Simulation summary

orthorhombic La₅Ag₂Si₂ (Cmce, No. 64) / DFT-r2SCAN / EFG tensor eigenvalue V_zz for Ag: 5.81 ×10²¹ V/m² / quadrupole asymmetry parameter for silver: 0.26 / EFG tensor eigenvalue V_zz for Si: 2.44 ×10²¹ V/m² / quadrupole asymmetry parameter for silicon: 0.35
orthorhombic Cs₂MnP₂O₇ (Pnma, No. 62) / r2SCAN+U / EFG tensor eigenvalue V_zz for Mn: 2.75 ×10²¹ V/m² / quadrupole asymmetry parameter for manganese: 0.35 / modulus of the manganese nuclear quadrupole coupling e²Qq/h: 22.0 MHz / highest Mn NQR frequency: 6.44 MHz
monoclinic Mg₅FeO₆ (C2/m, No. 12) / r2SCAN+U / EFG tensor eigenvalue V_zz for Fe: 19.2 ×10²¹ V/m² / quadrupole asymmetry parameter for iron: 0.14
triclinic C₁₈H₁₅ClN₂O₂ (P-1, No. 2) / r2SCAN+rVV10 / EFG tensor eigenvalue V_zz for Cl: 35.6 ×10²¹ V/m² / quadrupole asymmetry parameter for chlorine: 0.11 / modulus of the chlorine nuclear quadrupole coupling e²Qq/h: 70.3 MHz / highest Cl NQR frequency: 35.2 MHz